First-principles data

Si(111), with one H on each top Si atom, then modified (added H: 3.5 per nm²), recoil ejection of SiH2 from the surface, center-of-mass impulse on SiH₂ along the outward normal, with its Si atom 0.94 Å below the highest atom and 2 Si-Si bonds to the substrate, cell area 1.15 nm², T = 0 K; r²SCAN (remark: on a coarse k-mesh that may miss the band edges); computed pre-recoil slab bandgap 1.55 eV